{"compound": "gas-phase dissociative electron attachment e⁻ + InMe(CF3) → In(CF3)⁻ + CH3", "method": "r2SCAN-D4//ωB97X-D3(BJ)", "remark": "not checked against measurements", "thermochemical onset at 0 K [eV]": 0.05}
{"compound": "the gas-phase ion-pair formation e⁻ + CoF(NH2) → CoF⁺ + NH2⁻ + e⁻", "method": "r2SCAN-D4//ωB97X-D3(BJ)", "remark": "not checked against measurements; an electronic state is unsure", "thermochemical onset at 0 K [eV]": 11.85}
{"compound": "gas-phase dissociative electron attachment e⁻ + BiPh3 → BiPh2 + Ph⁻", "method": "r2SCAN-D4//ωB97X-D3(BJ)", "remark": "not checked against measurements", "thermochemical onset at 0 K [eV]": 1.56}
{"compound": "the gas-phase dissociative ionization e⁻ + ScCl3(AsH3) → ScCl3⁺ + AsH3 + 2 e⁻", "method": "r2SCAN-D4//ωB97X-D3(BJ)", "remark": "not checked against measurements", "thermochemical onset at 0 K [eV]": 11.43}